{"compound": "Pt₂Nd", "space_group": "Fd3̄m", "system": "Gd on the Nd site, substituted fraction x = 1/8", "method": "PBEsol", "substitution energy [eV]": -0.23}
{"compound": "ReMo₃Se₈", "space_group": "Imm2", "system": "As on the Se site (site 4 of 4), substituted fraction x = 1/16", "method": "rVV10", "substitution energy [eV]": 0.05}